Computed values

| Formula | Space group | System | Theory | Remark | Effective mass of electrons [mₑ] |
|---|---|---|---|---|---|
| monoclinic AsCF5N2OTe2 | P2_1/c, no. 14 | - | HISS | - | 3.65 |
| rhombohedral B2S4Sr | R-3, no. 148 | - | PBEsol | - | 1.20 |
| monoclinic Al5As7Ga3P | Pm, no. 6 | uniaxial [001] strain of -1.6% | r²SCAN | - | 0.17 |
| CTe2 | P42/mnm | - | rMS-RPBEl | - | 0.64 |
| NaLi2AcBi2 | P-3m1 | - | PBEsol | doubtful: the gap is so narrow that the bands may be inverted | 0.33 |
| orthorhombic B2O4Pb | Cccm, no. 66 | - | vdW-DF-cx | - | 1.05 |
| Zn7Se6Te | R3m | - | vdW-DF | - | 0.10 |
| Ba2Al2O5 | P4/mmm | - | WC | - | 0.63 |
| Y3NbO7 | Cmcm | - | PBEsol | doubtful | 1.97 |
| trigonal Cd2Mg3Te6Zn | P3m1, no. 156 | - | r²SCAN | - | 0.16 |
| C7H3F2N | P21/m | - | r²SCAN+D3(BJ) | - | 2.46 |
| monoclinic Cd2Pb2SSe3 | Cm, no. 8 | - | BEEF-vdW | doubtful | 0.21 |
| tetragonal CO2 | P4_2/mnm, no. 136 | at p = 8 GPa | LAK | - | 0.74 |
| Ba2GaO3Br | P4/nmm | - | r²SCAN | - | 0.37 |
| Al2Se3S2 | Cm | +2% uniaxial strain along [010] | MGGAC | - | 0.73 |
| rhombohedral HI2La | R3m, no. 160 | - | mTASK | - | 2.32 |
| trigonal AsB6P2Sb3 | P3m1, no. 156 | - | HSE06 | - | 0.37 |
| LuNbO4 | I41/amd | - | SCAN | - | 1.01 |
| tetragonal At2Cl2Cs2Sn | I4/mmm, no. 139 | at p = 2 GPa | r²SCAN | - | 0.24 |
| Li9BiSb2 | Immm | - | mTASK | doubtful | 0.40 |
| triclinic F7PbSb | P-1, no. 2 | - | rVV10 | - | 1.21 |
| tetragonal CSe2 | P4_2/mnm, no. 136 | - | r²SCAN+D4 | - | 1.13 |
| tetragonal O12Pb4TiZr3 | P4/mmm, no. 123 | at p = 2 GPa | r²SCAN | - | 0.85 |
| monoclinic BaCF | C2/m, no. 12 | - | r²SCAN | - | 0.88 |
| trigonal NiO6SSr | P312, no. 149 | +1% biaxial strain in (0001), no Poisson relaxation | HSE06 | - | 2.72 |
| rhombohedral Al3GaN7Sc3 | R3m, no. 160 | uniaxial [1-100] strain of -1% | PBEsol | doubtful | 0.43 |
| monoclinic Ba2O4Si | P2_1/m, no. 11 | biaxial ε∥ = -3.6%, (100) plane | LAK | - | 0.47 |
| rhombohedral Mg3Se2Te2Zn | R3m, no. 160 | - | HLE17 | - | 0.21 |
| trigonal HfPtS8Sn2 | P3m1, no. 156 | - | r²SCAN | - | 0.59 |
| tetragonal SeSn | I4/m, no. 87 | at p = 1 GPa | PBEsol | - | 0.39 |
| trigonal HKNaP | P3m1, no. 156 | uniaxial [11-20] strain of +3% | HSEsol | - | 0.28 |
| VSn2O6 | P42/mnm | - | LAK | not the ground state | 2.57 |